At the r²SCAN+rVV10 level, a surface Al atom (bonded to 6 Ru and 2 Al, and to F of the adsorbate; level with the adsorbate-free surface's top heavy atom; one of 2 alike) beside reacted MoF6 (split into F5Mo (on Al and Ru) and F (on Al and Ru)) on clean (110) surface of RuAl (θ = 1.00 nm⁻²) (remark: other products may be lower) shows a shortest Al–Ru bond length of 2.54 Å, a longest Al–Ru bond of 2.73 Å, a shortest Al–Al bond of 2.89 Å, a max. Al-Al bond distance of 2.92 Å and an interatomic distance of the Al-F bond (substrate to adsorbate) of 1.84 Å.